First-principles data

ZnZr₂NiIn (space group Cmmm) by LDA -> density of states within about 0.2 eV of the Fermi level 0.602 states/eV per atom
Ta₆VSiC₄ (space group P-6m2) by GGA-PBEsol -> net moment 0.1 μB per atom
AuBiH₄ (space group Cmmm), under 1.5 GPa pressure by PBE+D3(BJ) -> shortest distance from Bi to its first shell of neighbours 2.153 Å, longest distance from Bi to its first shell of neighbours 2.153 Å
copper(I) chromite (space group C2/m), uniaxial [001] strain of +0.8% by PET-OMat-S (machine-learned potential) (remark: doubtful) -> energy relative to the unstrained cell 0.237 meV/atom, uniaxial stress, positive in tension 1.070 GPa
Co2RuSi (space group Fm-3m) by PBE+D2 (remark: doubtful: it includes the strain energy of another functional's geometry) -> energy of formation 0.0 eV per atom
Ni₅Cu₃Al₄ (space group P3m1), under 5 GPa pressure by r²SCAN -> density of states within about 0.4 eV of the Fermi level 0.459 states/eV per atom
SnSiS4 (space group C2) by LDA (remark: without LO-TO splitting) -> top optical phonon 548 cm⁻¹
SnSiO₄ (space group C222₁) by LDA -> theoretical band gap 2.8 eV